Formula; Space group; System; Functional; Remark; Result; expt.
CuNbO3; P21/c; +1% biaxial strain in the (001) plane; evGW@r2SCAN; -; calculated VBM–CBM gap 1.66 eV; unstrained CuNbO3 (monoclinic, C2/m): band gap = 2.0 eV
tetragonal CoRhCaP2; I-4m2; -; BLYP; -; net spin moment 0.11 μB/atom; -
MoAu3; R-3m; -; MACE-MPA-0 (machine-learned potential); -; enthalpy of formation 0.19 eV per atom; -
monoclinic W5Nb; C2/m; -; PBEsol; -; "DOS within ~0.2 eV of EF 0.406 states/eV per atom; polycrystalline shear modulus in the Voigt-Reuss-Hill approximation 142.8 GPa; modulus of elasticity (Hill average) 369.5 GPa; Poisson's ratio νH in the Hill approximation 0.294; polycrystalline longitudinal sound velocity 5.277 km/s; vt (polycrystal) 2.850 km/s"; -
tetragonal Nb5Ge3; -; +1% biaxial strain in the (100) plane; HSE06; -; mean atomic volume 16.8 A^3/atom; -
wilkmanite (trinickel tetraselenide); -; -; r2SCAN+rVV10; doubtful: it includes the strain energy of another functional's geometry; enthalpy of formation -0.33 eV per atom; -
cubic PtCr3; Pm-3m; -; HSE06; -; "DOS within ~0.2 eV of EF 0.534 states/eV per atom; average band velocity magnitude at EF 7.249 10⁵ m/s"; -
triclinic Zn2Cd2MgO5; P1; -1% biaxial strain in the (001) plane; r2SCAN; -; "longest Zn bond length in the first coordination shell 2.000 Å; ε⊥ (normal to the (001) plane) 1.704 %"; -